Calculated properties

When Rb3YI6 in R-3, no. 148 is calculated with hybrid DFT (HSE06) (remark: doubtful), the conduction-band effective mass is 2.23 m_e.

We ran DFT-PBEsol on Cs2RbKF4 in P2/m, no. 10 and found that its conduction-band effective mass is 0.44 m_e.

We ran HLE17 on SnWO5 in Cm (remark: doubtful) and found that its conduction-band effective mass is 0.83 m_e.

We ran DFT (LDA) on Li2TlBiBr6 in R-3, no. 148 (remark: doubtful) and found that its conduction-band effective mass is 0.55 m_e.

We ran DFT (LDA) on WMoSSe3 in Pmn2_1, no. 31 (remark: doubtful) and found that its conduction-band effective mass is 0.49 m_e.

We ran GLLB-SC on ZrPtGe in F-43m, no. 216 and found that its conduction-band effective mass is 0.83 m_e.

We ran r²SCAN+SOC on KGeSb in P6_3mc, no. 186 and found that its conduction-band effective mass is 0.08 m_e.

We ran BEEF-vdW on BeZn3S3Te in P3m1, no. 156 and found that its conduction-band effective mass is 0.17 m_e.

We ran DFT-PBEsol on Mg2CdP2 in P3m1, no. 156 and found that its conduction-band effective mass is 0.24 m_e.

We ran BLYP on Li2MgBr3Cl in Amm2 and found that its conduction-band effective mass is 0.36 m_e.

We ran TASK on LuAgF4 in P4/mmm and found that its conduction-band effective mass is 0.64 m_e.

When Cs2PbCl3I in I4mm is calculated with DFT (r2SCAN), the conduction-band effective mass is 0.35 m_e.

We ran r²SCAN+D3(BJ) on Bi3AsSe3Te3 in R3m, no. 160 and found that its conduction-band effective mass is 0.13 m_e.

When GaAl2BAs4 in P3m1, no. 156 is calculated with hybrid DFT (HSE06), the conduction-band effective mass is 0.14 m_e.

We ran DFT (LDA) on Cs3RbLi2P2 in Pm and found that its conduction-band effective mass is 0.23 m_e.

We ran DFT (r2SCAN) on TiPb2O6 in P-31m, no. 162 and found that its conduction-band effective mass is 0.29 m_e.